| Formula | Case | Theory | Remark | Result |
|---|---|---|---|---|
| reaction SiN(CH3)2* + H* → HN(CH3)2* + Si* on Ru/Si-terminated CsCl-type RuSi(110) | - | rev-vdW-DF2 | not checked against measurements | reaction energy (each species adsorbed separately) 0.51 eV |
| reaction AlCpI* → Al(Cp)* + I* on Al/Sc-terminated Al3Sc(111) | - | rev-vdW-DF2 | this method puts whole depositions too far uphill | reaction energy (each species adsorbed separately) -0.16 eV |
| the reaction PH2* → PH* + H* on Co(0001) | - | optB88-vdW//rev-vdW-DF2 | not checked against measurements | reaction energy (each species adsorbed separately) -0.50 eV |
| a-SiO2 with a surface OH coverage of 4.1 per nm² | reaction O-H* + AlMe2(OiPr) → O-AlMe(OiPr)* + CH4 (AlMe2(OiPr) = isopropoxodimethylaluminium), A = 1.45 nm² per cell | optB88-vdW//r2SCAN+rVV10 | not checked against measurements; one patch of a glass that a learned potential made; the slab has a lower form | reaction energy (from the separated reactants to the separated products) -3.12 eV |
| a-Al2O3 with a surface OH coverage of 7.2 per nm² | reaction O-H* + MoO2Br2 → O-MoO2Br* + HBr at a full inhibitor layer of aniline (bound by aniline + OH* → C6H6N* + H2O; 4.5 per nm²), less one molecule per cell,, A = 1.11 nm² per cell | rev-vdW-DF2//r2SCAN+rVV10 | not checked against measurements; one patch of a glass that a learned potential made; the slab has a lower form | reaction energy (from the separated reactants to the separated products) 0.72 eV |
| Ru (0001), bare | reaction Hf(MeCp)2Me(OMe) → Hf(MeCp)2(OMe)* + Me* (Hf(MeCp)2Me(OMe) = methoxo(methyl)bis(methylcyclopentadienyl)hafnium) at a full inhibitor layer of butanal (bound by butanal → C4H7O* + ½ H2; 3.8 per nm²), A = 1.57 nm² per cell | rev-vdW-DF2//r2SCAN+rVV10 | not checked against measurements; a product has no bond to the surface, and might desorb | reaction energy (from the separated reactants to the adsorbed products) 0.18 eV |
| amorphous Si2N2O (1.7 NH2/nm², 3.4 OH/nm², 3.4 NH/nm²) | reaction O-H* + PCl3 → O-PCl2* + HCl, A = 1.18 nm² per cell | HSE06-D3(BJ)//r2SCAN+rVV10 | not checked against measurements; its edge-sharing tetrahedra may be unusually reactive; one patch of a glass that a learned potential made; the slab has a lower form | reaction energy (from the separated reactants to the separated products) -0.48 eV; reaction energy (from the separated reactants to the separated products, with the surface annealed) -0.59 eV |
| bare TiN(100) | reaction Ru(chd)(CO)3 → C9H7O3Ru* + H* (by C-H scission, on the surface's metal atoms; Ru(chd)(CO)3 = tricarbonyl(1,3-cyclohexadiene)ruthenium), 1.16 nm² cell | RPBE//r2SCAN+rVV10 | not checked against measurements | reaction energy (from the separated reactants to the adsorbed products, with the surface annealed) 1.05 eV |
| the reaction SiHOC(CF3)(CHC(CF3)(O))* → SiOC(CF3)(CHC(CF3)(O))* + H* on Rh(111) | - | rev-vdW-DF2 | not checked against measurements | reaction energy (each species adsorbed separately) -0.20 eV |
| step in which adsorbed CH2C and adsorbed O react to give adsorbed CHC and adsorbed OH on Ni(111) | - | rev-vdW-DF2 | not checked against measurements | reaction energy (each species adsorbed separately) 0.19 eV |
| the reaction Rh(C2H5)(CO)2* → Rh(CO)2* + C2H5* on Al/Rh-terminated RhAl(110) | - | RPBE//rev-vdW-DF2 | this method puts whole depositions too far uphill | reaction energy (each species adsorbed separately) -0.21 eV |
| the reaction HBr* → Br* + H* on Mo/N-terminated β-Mo2N(001) | - | optB88-vdW//rev-vdW-DF2 | not checked against measurements | reaction energy (each species adsorbed separately) -2.15 eV |
| the reaction Al(N(CH3)2)(CH3)* → Al(CH3)* + N(CH3)2* on Al-terminated Al3Ti(110) | - | optB88-vdW//rev-vdW-DF2 | this method puts whole depositions too far uphill | reaction energy (each species adsorbed separately) 0.27 eV |
| reaction IrCp(CO)2* + H* → Ir(CO)2* + CpH* on Ir(111) | - | rev-vdW-DF2 | this method puts whole depositions too far uphill | reaction energy (each species adsorbed separately) 0.15 eV |
| reaction Mo(Cp)* + O* → Mo* + cyclo[CH(O)CHCHCHCH]* on Mo(110) | - | rev-vdW-DF2 | this method puts whole depositions too far uphill | reaction energy (each species adsorbed separately) 1.60 eV |
| clean tetragonal SrTiO3(001) with SrO as the outermost layer | etch step *OH + *OH → *O + H2O(g) (H2O forming from OH and a neighbouring OH; once the site has reacted with 2 HF), surface area of 1.21 nm² per cell | RPBE//r2SCAN+rVV10 | not checked against measurements; other bonds change too; the initial surface may have a lower form | reaction energy (to the separated products, at the best site found) 1.22 eV |
| reaction cyclo[CCHCHCHCH]* → CHCHCHCHC* on Si-terminated C54-TiSi2(111) | - | rev-vdW-DF2 | not checked against measurements; the surface itself rearranges | reaction energy (each species adsorbed separately) 0.01 eV |
| OH-covered m-HfO2(-111) (terminal hydroxyls: 2.3 nm⁻², bridging hydroxyls: 2.3 nm⁻²) | reaction MoO2Cl2 → MoO2Cl* + Cl*, A = 1.31 nm² per cell | ωB97M-V//r2SCAN+rVV10 | not checked against measurements; other bonds change too | reaction energy (from the separated reactants to the adsorbed products) -2.29 eV |
| fluorine-passivated wurtzite ZnO(10-10) with 11.9 fluorine atoms per nm² | ligand transfer F* + Al(C2H5)3 → C2H5* + AlF(C2H5)2, which hands C2H5 to a top Zn atom (originally bonded to 4 F and 1 O), surface area of 1.34 nm² per cell | RPBE//r2SCAN+rVV10 | not checked against measurements; its electronic state is in doubt; the surface is metastable, as it has a lower form | reaction energy (from the separated reactants to the adsorbed products, before desorption) -0.70 eV; desorption energy of the gaseous product 0.38 eV |
| amorphous SiO2 with one OH group to six Si (modelled as Si36O75H6) | reaction Si-OH + HCl → Si-Cl + H2O of one molecule with one Si-OH bond, at one 1.62 Å bond picked as typical, with the attacked Si bonded to 4 O, and the leaving O to 1 H and 1 Si at an angle of 114° to the bond | PBE0-D3(BJ) on r2SCAN+rVV10 geometries | the same calculation in r2SCAN+rVV10 missed its lab check on reaction energies; the glass is a bond-switching model | reaction energy (from the free gas and the empty glass, with the by-product removed to the gas, negative if favourable) 0.24 eV |
| dissociation of adsorbed H2O into OH* and H* on Si-terminated t-WSi2(112) (tetragonal) | - | optB88-vdW//rev-vdW-DF2 | not checked against measurements | reaction energy (each species adsorbed separately) -1.61 eV |
| loss of one Br atom from adsorbed SiBrI to the surface, forming SiI* and Br*, on Si-terminated Mo3Si(110) | - | RPBE//rev-vdW-DF2 | not checked against measurements | reaction energy (each species adsorbed separately) -0.08 eV |
| the reaction Mo((CH3)3CN)2* → Mo(CH3C(CH2)(CH3)N)((CH3)3CN)* + H* on Si-terminated hexagonal MoSi2(10-11) | - | r2SCAN+rVV10//rev-vdW-DF2 | this method puts whole depositions too far uphill | reaction energy (each species adsorbed separately) -0.23 eV |
| decomposition of adsorbed Al(CH2CHCH2)(C2H5)2 to adsorbed Al(C2H5)2 and adsorbed CH2CHCH2 on Al/Co-terminated CoAl(110) | - | optB88-vdW//rev-vdW-DF2 | this method puts whole depositions too far uphill; a bond is so stretched that an adsorbate may be little more than its pieces | reaction energy (each species adsorbed separately) -0.06 eV |
| the reaction AlH2(CH3CH(CH3)O)* → AlH2* + CH3CH(CH3)O* on Al-terminated γ-TiAl(110) | - | RPBE//rev-vdW-DF2 | this method puts whole depositions too far uphill | reaction energy (each species adsorbed separately) 0.40 eV |
| the reaction CH3C* → CH2C* + H* on Sc/Si-terminated ScSi(010) (axes c < a < b) | - | RPBE//rev-vdW-DF2 | not checked against measurements | reaction energy (each species adsorbed separately) 0.09 eV |
| H* + Ta(CH3)F4* → CH4* + TaF4* on Al-terminated Al3Ta(110) | - | optB88-vdW//rev-vdW-DF2 | this method puts whole depositions too far uphill | reaction energy (each species adsorbed separately) -0.60 eV |
| surface reaction NH3* → NH2* + H* on the Si-terminated PtSi(011) surface (axes b < a < c) | - | r2SCAN+rVV10//rev-vdW-DF2 | not checked against measurements | reaction energy (each species adsorbed separately) -0.75 eV |
| SiF* → F* + Si* on W(110) | - | optB88-vdW//rev-vdW-DF2 | not checked against measurements | reaction energy (each species adsorbed separately) 0.30 eV |
| fluorinated bixbyite Y2O3(111), with 9.3 F per nm² | etch step *YF3 + HCl(g) → *YF3-Cl + H (on 1 O) (HCl splitting its H-Cl bond), 1.94 nm² cell | RPBE//r2SCAN+rVV10 | not checked against measurements; the surface has many forms, and lower ones may exist | reaction energy (from the separated reactants to the product) -0.83 eV |
| hydroxylated ZrO2(-111) in the monoclinic phase, with 4.5 bridging OH/nm² | reaction C3H9OSi* + H2O → C3H10OSi + OH* at a full inhibitor layer of (dimethylamino)trimethylsilane (bound by SiMe3(NMe2) + H* → SiC3H9* + C2H7N; 3.0 per nm²), A = 1.33 nm² per cell | rev-vdW-DF2//r2SCAN+rVV10 | r2SCAN+rVV10 missed its lab check on layers' densities and losses | reaction energy (from the separated reactants to the adsorbed products) -0.01 eV; reaction energy (from the separated reactants to the separated products) 0.62 eV; desorption energy of the gaseous product 0.63 eV |
| elementary step *Al(N(CH3)2)2Cl → *Al(N(CH3)2)Cl + *N(CH3)2 over the Al–Ir-terminated IrAl (110) facet | - | r2SCAN+rVV10//rev-vdW-DF2 | this method puts whole depositions too far uphill | reaction energy (each species adsorbed separately) -0.02 eV |